First-principles data

crystal, space group, system, functional, surface energy [J/m2]
trigonal calcium nitride chloride (Ca2NCl), P-3m1, "(11-20) facet, 3.6 Å thin film", PET-MAD-S 1.6+D3(BJ) (machine-learned potential), 0.85